Within DFT-PBEsol, Ni2Cu4Al [R3m] (biaxially strained by -2.4% in the (0001) plane) (remark: doubtful) is found to have a spin polarization P close to the Fermi level of -18.34 %.
Within DFT-PBEsol, Fe4CoAl2 [R-3m] (external pressure of 2 GPa) is found to have a spin polarization P close to the Fermi level of 20.12 %, a highest spin moment of any atom of 2.032 Bohr magnetons, a MAE (positive for easy axis) of 0.090 meV per atom, a magnetocrystalline anisotropy energy density (positive for an easy axis) of 1.295 MJ/m³ and a mL (most magnetic element) of 0.041 Bohr magnetons.
TaNbCo4Al2 [P4/mmm] was studied in DFT-PBEsol (remark: doubtful), where its spin polarization P close to the Fermi level equals 25.96 %.
Within DFT-PBEsol, Ti5Co4Ag [P4/mmm] (+1.5% [110] uniaxial strain, lateral dimensions fixed) (remark: doubtful) is found to have a spin polarization P close to the Fermi level of 12.75 %.
Within SOGGA11, RbTlRuF6 [F-43m] (lattice parameters set to KTlRuF6 values) is found to have a spin polarization P close to the Fermi level of -100 % and a highest spin moment of any atom of 1.494 Bohr magnetons.
Cr2Co3 [I4/mmm] (at 20 GPa) was studied in MS-PBEl (remark: doubtful), where its spin polarization P close to the Fermi level equals -17.36 %.
Within DFT (LDA), Ba2CoB2O6 [R-3m] (biaxially strained by +1.2% in the (0001) plane) is found to have a spin polarization P close to the Fermi level of -99.90 % and a highest spin moment of any atom of 2.517 Bohr magnetons.
Co2RuAl4 [R3m] was studied in r²SCAN+rVV10, where its spin polarization P close to the Fermi level equals -13.35 % and its highest spin moment of any atom equals 1.807 Bohr magnetons.
TaNi7 [Fm-3m] (under uniaxial strain of +1.5% in the [110] direction) was studied in r²SCAN-L (remark: doubtful), where its spin polarization P close to the Fermi level equals -53.81 % and its highest spin moment of any atom equals 0.816 Bohr magnetons.
Within v2-sregTM, MoSn2S2Se4 [C2/m] (remark: doubtful) is found to have a spin polarization P close to the Fermi level of 37.26 %.
Within DFT-PBEsol, HfFePd6 [P4/mmm] (remark: not the ground state) is found to have a spin polarization P close to the Fermi level of -33.72 % and a highest spin moment of any atom of 3.399 Bohr magnetons.
Fe3Ni7 [C2/m] (biaxially strained by +4.5% in the (001) plane) was studied in DFT-PBEsol, where its spin polarization P close to the Fermi level equals -61.91 %, its highest spin moment of any atom equals 2.909 Bohr magnetons, its strain energy equals 44.94 meV per atom and its mean in-plane stress σ∥ (positive = tensile) equals 13.62 GPa.
Within rSCAN, Rb2VBr5 [I4mm] (under uniaxial strain of -2.4% in the [001] direction) is found to have a spin polarization P close to the Fermi level of 100 % and a highest spin moment of any atom of 1.899 Bohr magnetons.
MnCu4Al5 [P4/mmm] was studied in DFT-PBEsol (remark: doubtful), where its spin polarization P close to the Fermi level equals -38.63 %, its MAE (positive for easy axis) equals 0.006 meV per atom and its magnetocrystalline anisotropy energy density (positive for an easy axis) equals 0.077 MJ/m³.
Within DFT-r2SCAN, V2Cu3Ni3 [Pmmm] is found to have a spin polarization P close to the Fermi level of 84.47 % and a highest spin moment of any atom of 1.804 Bohr magnetons.
Within DFT-PBEsol, Eu2Au4AgSn3 [P-4m2] is found to have a spin polarization P close to the Fermi level of 67.72 % and a highest spin moment of any atom of 6.849 Bohr magnetons.